1. Y₂Pd₉Te (P4/mmm, #123), platinum-on-palladium substitution (Pt_Pd) (site 2 of 4), site fraction 1/36: r2SCAN+D3(BJ)-ATM average DOS within approximately ±0.4 eV of the Fermi level 0.502 states/eV per atom
2. Ag₂RhCl₆ (R3̄, #148): OFR2 average DOS within approximately ±0.4 eV of the Fermi level 0.907 states/eV per atom
3. AuCuSi (F4̄3m, #216): DFT-r2SCAN (remark: doubtful) average DOS within approximately ±0.4 eV of the Fermi level 0.376 states/eV per atom
4. HfTiN (P3m1, #156), sulfur-on-nitrogen substitution (S_N), site fraction 1/9: DFT-PBEsol average DOS within approximately ±0.4 eV of the Fermi level 0.701 states/eV per atom
5. Sc₇In (Fm3̄m, #225), lutetium-on-scandium substitution (Lu_Sc) (next to 2 In and 10 Sc), site fraction 1/28: r2SCAN-L (remark: doubtful: the average over energy may be far from the value at the Fermi level itself, and can even change the other way) average DOS within approximately ±0.4 eV of the Fermi level 1.527 states/eV per atom
6. HfRh₂Zn (Fm3̄m, #225), copper-on-rhodium substitution (Cu_Rh), site fraction 1/16: DFT-PBEsol average DOS within approximately ±0.4 eV of the Fermi level 0.374 states/eV per atom
7. Os₃O₆BrCl₅ (Fmm2, #42): r2SCAN+D3(BJ) (remark: doubtful: the average over energy may be far from the value at the Fermi level itself, and can even change the other way) average DOS within approximately ±0.4 eV of the Fermi level 0.645 states/eV per atom
8. Ag5InSn (P4/mmm), Ge substituting for Sn, 1 in 4: DFT-r2SCAN (remark: doubtful) average DOS within approximately ±0.4 eV of the Fermi level 0.347 states/eV per atom